Simulation summary

formula, symmetry, system, theory, remark, result, experiment
intermetallic W3Pt2Al4, "C222, #21", -, MACE-MPA-0 (machine-learned potential), without LO-TO splitting, highest zone-center phonon frequency 326 cm-1, -
GdYN2, P-6m2, at 15 GPa, AM05+U, -, largest spin moment on one atom 6.869 μB, -
Cs2FBr, "R-3m, #166", -, PET-MAD-S 1.6 (machine-learned potential), -, formation energy -2.47 eV/atom, -
ZrWC (zirconium tungsten carbide), "P3m1, #156", ε_biax = -0.75% in the (11-20) plane, r2SCAN, -, volume 14.3 Å³/atom, -
vacancy-ordered double perovskite Cs2MoCl6, Fm-3m, -, PBE, -, net magnetic moment 0.22 μB/atom, -
Pb2TiSnO6, Pmm2, -, MS2, -, hole mass (harmonic mean over directions) 0.554 m_e, -
ThOs2Si2 (thorium osmium silicide), "I4/mmm, #139", -, SevenNet-0 (machine-learned potential), -, volume 17.6 Å³/atom, -
anatase HfO2, -, -, PBEsol, -, lowest optical phonon at the zone centre (negative if imaginary) 115.5 cm⁻¹; mean electronic relative permittivity 4.140; long-wavelength refractive index (mean over directions) 2.035; birefringence (extraordinary less ordinary index) -0.025, "HfO2 (phase not stated): electronic permittivity = 4 (from refractive index squared), refractive index = 1.95 (infrared)"
YInAlN3, P3m1, -, AM05, -, hole mass (harmonic mean over directions) 0.681 m_e, -
intermetallic ZrMoPd6, "Pmm2, #25", -, SevenNet-l3i5 (machine-learned potential), -, shear modulus (Hill average) 42.60 GPa; Young's modulus (Hill average) 118.3 GPa, -
ordered Sc0.4In0.4Al0.2N, "C2/m, #12", -, mBJ, -, hole mass (harmonic mean over directions) 0.775 m_e, -
ordered W0.5Mo0.5N, "P-6m2, #187", "P-6m2 ordering, 62% unlike pairs", PBEsol, doubtful: it includes the strain energy of another functional's geometry, formation energy -0.44 eV/atom, -
GeSi3C, "Cm, #8", -, PBEsol, -, calculated band gap 0.00 eV, -
intermetallic Fe5Co4Pd, "P4/mmm, #123", ε_biax = -0.5% in the (001) plane, PBEsol, -, net magnetic moment 2.09 μB/atom, -
intermetallic Ni3Fe, "R-3m, #166", -, r2SCAN, -, net magnetic moment 1.22 μB/atom, "Ni3Fe (Cu3Au type, Pm-3m): saturation moment per atom = 1.2 μB (0 K, ordered state)"
GeS, -, "freestanding sheet, isotropic in-plane strain of -0.75%", HSE06@PBE, -, ionization energy 5.42 eV, -